DFT results

r2SCAN+rVV10 gives a Pca2_1 ZrO2 (101) slab in vacuum (8 cation layers) (polar c axis, -3% in-plane biaxial strain, 1 OH⁻ on the P+ face and 1 H⁺ on the P− face per 35 Å²) (remark: not checked against measurements) a mean QTAIM charge of the cations in cation plane 1 from the surface at the positive end of the polarization of 2.61 e, a mean QTAIM charge of the cations in cation plane 2 from the surface at the positive end of the polarization of 2.65 e, a mean QTAIM charge of the cations in cation plane 3 from the surface at the positive end of the polarization of 2.68 e, a mean QTAIM charge of the cations in cation plane 4 from the surface at the positive end of the polarization of 2.67 e, a mean QTAIM charge of the cations in cation plane 5 from the surface at the positive end of the polarization of 2.67 e and a mean QTAIM charge of the cations in cation plane 6 from the surface at the positive end of the polarization of 2.67 e.

r2SCAN+rVV10 predicts that a Pca2_1 HfO2 (111) slab in vacuum (5 cation layers) (2 adsorbed H2O per face in a 45 Å² cell, negative face given 1 H⁺ taken from the positive face, polar direction c) (remark: not checked against measurements) has a mean QTAIM charge of the cations in cation plane 1 from the surface at the positive end of the polarization of 2.66 e, a mean QTAIM charge of the cations in cation plane 2 from the surface at the positive end of the polarization of 2.67 e, a mean QTAIM charge of the cations in cation plane 3 from the surface at the positive end of the polarization of 2.66 e, a mean QTAIM charge of the cations in cation plane 4 from the surface at the positive end of the polarization of 2.67 e and a mean QTAIM charge of the cations in cation plane 5 from the surface at the positive end of the polarization of 2.65 e.

r2SCAN+rVV10 predicts that a Pca2_1 Hf0.5Zr0.5O2 (101) slab in vacuum (12 cation layers) (Ps along c, interleaved Hf and Zr atomic layers, H⁺(ads) on the negative surface and OH⁻(ads) on the positive, 1 each per 37 Å² cell) (remark: not checked against measurements) has a mean QTAIM charge of the cations in cation plane 1 from the surface at the positive end of the polarization of 2.61 e, a mean QTAIM charge of the cations in cation plane 2 from the surface at the positive end of the polarization of 2.65 e, a mean QTAIM charge of the cations in cation plane 3 from the surface at the positive end of the polarization of 2.67 e, a mean QTAIM charge of the cations in cation plane 4 from the surface at the positive end of the polarization of 2.67 e, a mean QTAIM charge of the cations in cation plane 5 from the surface at the positive end of the polarization of 2.67 e and a mean QTAIM charge of the cations in cation plane 6 from the surface at the positive end of the polarization of 2.67 e.